Computed values

Calculations on an In atom (with a share of the trapped electrons; neighbours O at 2.11, 2.11 and 2.17 Å; nearest metal Ga at 2.68 Å; 1.59 Å from the defect) at an O vacancy (charge 0; the missing O was bonded to 1 In and 2 Ga; nearest metals In at 1.6 Å, Ga at 1.6 Å, Ga at 2.5 Å, Ga at 3.3 Å and Ga at 3.6 Å) in low-density non-crystalline InGaZnO4 (mass density 4.75 g/cm³) with r²SCAN (remark: such values missed their lab check, which had only other elements; a learned potential made the glass; includes a lasting rearrangement of the glass) yield a ¹¹⁵In NQCC (C_Q) of -259 MHz and a quadrupolar asymmetry of 0.51.